{"formula": "monoclinic InGa5P5As", "sg": "Cm, No. 8", "xc": "mTASK", "computed widest gap near the Fermi level [eV]": 1.524, "computed gap between filled and empty levels [eV]": 1.524}
{"formula": "TlSe-type In0.5Ga0.5Te(100) surface", "sg": "I4/mcm, No. 140", "case": "t_film = 12.4 Å", "xc": "r²SCAN+rVV10", "surface energy [J/m2]": 0.3}
{"formula": "rhombohedral BaSrTl2I6", "sg": "R3, No. 146", "xc": "DFT (PBEsol)", "bulk modulus [GPa]": 15}
{"formula": "rhombohedral Y3NO3", "sg": "R-3m, No. 166", "case": "neutral oxygen vacancy (V_{O}), 28-atom supercell, elemental reference states", "xc": "DFT (PBEsol)", "defect formation energy [eV]": 6.7}
{"formula": "triclinic Mo4S2Se3Te3", "sg": "P1, No. 1", "case": "neutral molybdenum vacancy (V_{Mo}) (next to 2 S, 1 Se and 3 Te), 24-atom supercell, elemental reference states", "xc": "r²SCAN+rVV10", "defect formation energy [eV]": 4.1}
{"formula": "hexagonal ordered Ba0.5Ca0.5As(11-20) surface", "sg": "P-6m2, No. 187", "case": "t_film = 14.2 Å", "xc": "HSE06 hybrid DFT", "computed smallest direct gap [eV]": 0.555}
{"formula": "tetragonal Ag3Sn(100) surface", "sg": "I4/mmm, No. 139", "case": "t_film = 4.2 Å", "xc": "r2SCAN meta-GGA", "mean distance to the nearest neighbour [Å]": 2.877, "distance between the film's outermost nuclei [Å]": 2.327, "shortest distance between two atoms [Å]": 2.865}
{"formula": "hexagonal Sc2PdGa3(10-10) surface", "sg": "P6_3/mmc, No. 194", "case": "t_film = 13.7 Å", "xc": "PET-OMat-S (machine-learned potential)", "surface energy [J/m2]": 1.0}